## Al2GeSe (space group P-4m2)
DFT-HSE06 results
theoretical bandgap: 1.20 eV

## Zr6Co2N (space group P21/c), (011) surface plane, no spin
DFT-r2SCAN results
work function: 3.89 eV

## larnite (Ca2SiO4)
DFT-r2SCAN results
aa component of the lattice thermal conductivity tensor at room temperature (BTE with r2SCAN force constants): 2.60 W m⁻¹ K⁻¹
κph(300 K) parallel to b from the Peierls–Boltzmann equation at the r²SCAN level: 3.40 W m⁻¹ K⁻¹
lattice thermal conductivity along the c axis at room temperature (BTE, r2SCAN): 2.64 W m⁻¹ K⁻¹
phonon mean free path at which the normalized cumulative κL reaches 0.5 (BTE with r2SCAN, T = 300 K): 12.8 nm
average LTC at room temperature excluding isotope scattering, from r2SCAN Boltzmann transport calculations: 2.91 W m⁻¹ K⁻¹
fractional four-phonon contribution to the inverse lifetime of heat-carrying phonons at room temperature from Boltzmann transport theory at the r2SCAN level: 11.9 %

## Fe13Co3 (space group P4/mmm)
DFT-r2SCAN results
elastic shear modulus: 90 GPa
Young's modulus E: 233 GPa